C7H10CoN2O11 (P-1) was studied in r2SCAN+U+rVV10, where its avg. Bader vol. (N) equals 6.9 Å^3, its avg. Bader vol. (H) equals 2.6 Å^3, its avg. Bader vol. (Co) equals 9.1 Å^3, its avg. Bader vol. (C) equals 8.7 Å^3 and its avg. Bader vol. (O) equals 15.5 Å^3.

Ag2Pd3O8 (C2/m) was studied in DFT (r2SCAN), where its avg. Bader vol. (Ag) equals 16.9 Å^3, its avg. Bader vol. (Pd) equals 11.1 Å^3 and its avg. Bader vol. (O) equals 11.8 Å^3.

BaTh(PO4)2 (C2) was studied in DFT (r2SCAN), where its avg. Bader vol. (Ba) equals 24.8 Å^3, its avg. Bader vol. (Th) equals 17.3 Å^3, its avg. Bader vol. (P) equals 2.8 Å^3 and its avg. Bader vol. (O) equals 15.9 Å^3.

ZrTa4Mn5 (P4/mmm) was studied in DFT (r2SCAN), where its avg. Bader vol. (Zr) equals 13.8 Å^3, its avg. Bader vol. (Ta) equals 14.7 Å^3 and its avg. Bader vol. (Mn) equals 14.4 Å^3.

La3AgAl3Si2 (P-62m) was studied in DFT (r2SCAN), where its avg. Bader vol. (La) equals 22.8 Å^3, its avg. Bader vol. (Ag) equals 25.8 Å^3, its avg. Bader vol. (Al) equals 18.1 Å^3 and its avg. Bader vol. (Si) equals 28.6 Å^3.

Hf4Ru3Ir (I4/mmm) was studied in DFT (r2SCAN), where its avg. Bader vol. (Hf) equals 12.7 Å^3, its avg. Bader vol. (Ru) equals 20.6 Å^3 and its avg. Bader vol. (Ir) equals 23.2 Å^3.

W2Ga5 (P4/mbm) was studied in DFT (r2SCAN), where its avg. Bader vol. (W) equals 17.1 Å^3 and its avg. Bader vol. (Ga) equals 15.4 Å^3.

Within DFT (r2SCAN), LaCoIn2 (Cmcm) is found to have an avg. Bader vol. (La) of 23.2 Å^3, an avg. Bader vol. (Co) of 17.1 Å^3 and an avg. Bader vol. (In) of 23.8 Å^3.

Within r2SCAN+rVV10, K2SnTa6Br18 (R-3) is found to have an avg. Bader vol. (K) of 23.1 Å^3, an avg. Bader vol. (Sn) of 23.6 Å^3, an avg. Bader vol. (Ta) of 14.7 Å^3 and an avg. Bader vol. (Br) of 32.2 Å^3.

LaYRh4Si4 (P4/mmm) was studied in DFT (r2SCAN), where its avg. Bader vol. (La) equals 20.2 Å^3, its avg. Bader vol. (Y) equals 14.8 Å^3, its avg. Bader vol. (Rh) equals 19.0 Å^3 and its avg. Bader vol. (Si) equals 14.6 Å^3.

Within r2SCAN+rVV10, CaGe2Br6 (C2/m) is found to have an avg. Bader vol. (Ca) of 13.5 Å^3, an avg. Bader vol. (Ge) of 17.7 Å^3 and an avg. Bader vol. (Br) of 36.9 Å^3.

Sr3Mg3Al8 (Immm) was studied in DFT (r2SCAN), where its avg. Bader vol. (Sr) equals 19.9 Å^3, its avg. Bader vol. (Mg) equals 13.2 Å^3 and its avg. Bader vol. (Al) equals 28.8 Å^3.

Within DFT (r2SCAN), TiTa5Ru6 (Immm) is found to have an avg. Bader vol. (Ti) of 8.9 Å^3, an avg. Bader vol. (Ta) of 13.6 Å^3 and an avg. Bader vol. (Ru) of 18.2 Å^3.

La4Ti3O12 (R-3) was studied in DFT (r2SCAN), where its avg. Bader vol. (La) equals 17.3 Å^3, its avg. Bader vol. (Ti) equals 6.8 Å^3 and its avg. Bader vol. (O) equals 12.1 Å^3.

Within DFT (r2SCAN), PdAu2Sn2Sb2 (C2/m) is found to have an avg. Bader vol. (Pd) of 19.2 Å^3, an avg. Bader vol. (Au) of 24.2 Å^3, an avg. Bader vol. (Sn) of 22.1 Å^3 and an avg. Bader vol. (Sb) of 25.6 Å^3.

Within DFT (r2SCAN), Cu2SF (Imma) is found to have an avg. Bader vol. (Cu) of 11.4 Å^3, an avg. Bader vol. (S) of 19.8 Å^3 and an avg. Bader vol. (F) of 12.8 Å^3.

Within DFT (r2SCAN), NdCoSb2 (P4/nmm) is found to have an avg. Bader vol. (Nd) of 20.5 Å^3, an avg. Bader vol. (Co) of 14.6 Å^3 and an avg. Bader vol. (Sb) of 29.8 Å^3.

Within r2SCAN+rVV10, GaC4N2H4I3 (P-1) is found to have an avg. Bader vol. (Ga) of 14.2 Å^3, an avg. Bader vol. (C) of 9.9 Å^3, an avg. Bader vol. (N) of 14.8 Å^3, an avg. Bader vol. (H) of 6.1 Å^3 and an avg. Bader vol. (I) of 52.6 Å^3.

Sr3Mn2TiO9 (P-3m1) was studied in r2SCAN+U, where its avg. Bader vol. (Sr) equals 14.8 Å^3, its avg. Bader vol. (Mn) equals 6.5 Å^3, its avg. Bader vol. (Ti) equals 6.6 Å^3 and its avg. Bader vol. (O) equals 11.6 Å^3.

Y6CoPd2 (P21/c) was studied in DFT (r2SCAN), where its avg. Bader vol. (Y) equals 21.9 Å^3, its avg. Bader vol. (Co) equals 29.3 Å^3 and its avg. Bader vol. (Pd) equals 37.6 Å^3.

Within DFT (r2SCAN), SrIn6Sn4 (P-6m2) is found to have an avg. Bader vol. (Sr) of 23.0 Å^3, an avg. Bader vol. (In) of 27.9 Å^3 and an avg. Bader vol. (Sn) of 32.5 Å^3.

Within DFT (r2SCAN), IrPtZn2 (P4/mmm) is found to have an avg. Bader vol. (Ir) of 18.0 Å^3, an avg. Bader vol. (Pt) of 17.8 Å^3 and an avg. Bader vol. (Zn) of 9.7 Å^3.

Within r2SCAN+U+rVV10, KTiCl4 (C2/c) is found to have an avg. Bader vol. (K) of 21.1 Å^3, an avg. Bader vol. (Ti) of 9.6 Å^3 and an avg. Bader vol. (Cl) of 31.4 Å^3.

YMg2SnN (P4/mmm) was studied in DFT (r2SCAN), where its avg. Bader vol. (Y) equals 15.0 Å^3, its avg. Bader vol. (Mg) equals 6.3 Å^3, its avg. Bader vol. (Sn) equals 45.2 Å^3 and its avg. Bader vol. (N) equals 19.6 Å^3.